First-principles data

Calculations on Nb12SnGe3 (Fm-3) with isotropic Eliashberg theory in r²SCAN yield an isotropic Eliashberg T_c of 22.9 K.

With r2SCAN meta-GGA, we obtain for Zr6Ni6TlPb5 (C222) a computed VBM–CBM gap of 0.00 eV.

With HSE06 hybrid DFT, we obtain for spinel Cd2SiO4 a computed direct gap E_g^dir of 2.88 eV, a crystal density of 6.41 g/cc and a decomposition energy (negative if stable) of 147 meV/atom.

Calculations on Sc6Nb2C5 (R-3m) with r²SCAN+rVV10 yield a majority-minus-minority spin polarisation of the current of 0.0 %, an RMS Fermi velocity v_F,rms of 3.85 10⁵ m/s, a smallest principal value of the plasma frequency tensor of 0.62 eV, a resistivity–mean free path product of 20.2 10⁻¹⁶ Ω m², a resistivity times electron mean free path along the axis where the product is smallest of 13.6 10⁻¹⁶ Ω m² and a resistivity times electron mean free path along the axis where the product is largest of 521.7 10⁻¹⁶ Ω m².